With LAK on r2SCAN geometries, we obtain for a Ga atom (bonded to 5 O; 3.14 Å from the defect) at interstitial H (charge +1; as a hydroxyl; nearest metals Ga at 2.4 Å, Zn at 2.6 Å, Ga at 2.6 Å, In at 2.7 Å and In at 2.7 Å) in InGaZnO4 (amorphous, quench rate = 270 K/ps) (remark: such values missed their lab check; a learned potential made the glass) a ⁷¹Ga QCC (C_Q) of 16.6 MHz.